Calculated properties

Crystal, Symmetry, System, Theory, Remark, ¹⁷⁷Hf isotropic hyperfine parameter a_iso [MHz], ¹⁷⁷Hf anisotropic hyperfine parameter b (A∥ = a + 2b) [MHz]
monoclinic HfO2, P21/c, "W on Hf's site next to interstitial H, charge 0, spin 1/2, about C1 symmetry, nucleus: Hf with 7 O at 2.06 to 2.25 Å, 3.5 Å from the atom with the most spin", DD-PBE0 on HSE06 geometries, hardly checked against measurements for such a metal; the isotropic part lacks core polarization, 8.86, -0.25